## trigonal Sr$_{2}$TiTa$_{2}$MoO$_{12}$ (space group P3)
HSE06 results
calculated E$_{g}$ (with SOC): 4.63 eV
mass density: 5.70 g/cm3
signed distance to the hull of all other phases (positive above): 56 meV/atom

## cubic SnS (space group P2$_{1}$3), temperature: 300, carriers: holes, doping: 19
r2SCAN's bands with HSE06's correction to the gap (with spin-orbit coupling) results
calculated E$_{g}$ (with SOC): 1.99 eV
expt.: SnS (orthorhombic, Pnma): band gap = 1.08 eV

## rhombohedral Zn$_{3}$Ge$_{2}$Te$_{5}$ (space group R3m)
HSE06 results
calculated E$_{g}$ (with SOC): 1.35 eV

## trigonal YAl$_{7}$N$_{8}$ (space group P3m1)
HSE06 results
calculated E$_{g}$ (with SOC): 4.54 eV